Simulation summary

MS0 run on uranium oxide selenide (P4/nmm), (100) slab, 5.7 Å film finished: electron affinity = 4.2 eV
PBEsol run on ScInZnSe3 (P21/m), (010) slab, 5.8 Å film finished: electron affinity = 3.7 eV
PBEsol run on aluminium monoxycarbide (I-42d), (110) slab, 9.4 Å film finished: electron affinity = 3.9 eV
SOGGA run on HfNAt, P incorporated on the N sublattice (P_N) in a sheet, 1 in 8 (remark: doubtful) finished: electron affinity = 4.0 eV
HISS+SOC run on RbSb2Se4 (P-1), (110) slab, 10.6 Å film finished: electron affinity = 3.0 eV
r2SCAN run on Sr2In2O5, (100) film, about 14 Å thick (on the ordered crystal's own axes), with Ca for the outermost Sr finished: electron affinity = 2.8 eV
r2SCAN+rVV10 run on MgPb2S2Se (P3m1), (11-20) surface, 8.1 Å film finished: electron affinity = 3.1 eV
PBEsol run on ordered W0.5Mo0.5STe, Se incorporated on the S sublattice (Se_S) (next to 1 Mo and 2 W) in a sheet, 1 in 12 (remark: doubtful) finished: electron affinity = 3.3 eV
GAM run on BaIrSbO6 (P312), (11-20) slab, 5.3 Å film finished: electron affinity = 4.5 eV
r2SCAN+D3(BJ)-ATM run on Ag2AuGaF6 (C2/m), (010) surface, 17.1 Å film finished: electron affinity = 4.8 eV
MS0 run on CuHg2InSe4 (Cm), (010) slab, 10.5 Å film finished: electron affinity = 4.5 eV
vdW-DF2 run on K4OBr2 (I4/mmm), (100) slab, 5.1 Å film finished: electron affinity = 2.3 eV
HSE12 run on CuC4N2H4Cl2, freestanding sheet finished: electron affinity = 3.7 eV
r2SCAN run on Cd2SPo (I-42d), (110) slab, 8.9 Å film finished: electron affinity = 4.1 eV
PBEsol run on ordered In0.5Al0.5Cl3, S incorporated on the Cl sublattice (S_Cl) in a sheet, 1 in 24 finished: electron affinity = 6.7 eV
PBEsol+SOC run on Rb2AuCuTe2, (100)-cut slab, about 8 Å thick (on the ordered crystal's own axes) finished: electron affinity = 2.3 eV
optB88-vdW run on HfPt2S6 (R-3), freestanding sheet, 2 layers finished: electron affinity = 4.8 eV
HSE03 run on MoTlOCl4, N substituting for O in a sheet, 1 in 4 finished: electron affinity = 5.8 eV
r2SCAN run on Ba2Bi2O2Te3 (C2/m), (010) slab, 4.3 Å film finished: electron affinity = 2.8 eV
vdW-DF-cx run on RhNbO4 (P2/c), (001) surface, 10.2 Å film finished: electron affinity = 5.6 eV
r2SCAN run on AgGaS2 (Pna21), (010) surface, 7.9 Å film finished: electron affinity = 4.0 eV
r2SCAN run on calcium dioxide (Immm), (001) slab, 6.8 Å film finished: electron affinity = 1.8 eV
PBEsol run on YWN3 (C2/m), (010) slab, 3.6 Å film finished: electron affinity = 4.4 eV
AM05 run on ordered PbS0.5Se0.25Te0.25 (R-3m), (10-10) slab, 5.0 Å film finished: electron affinity = 3.9 eV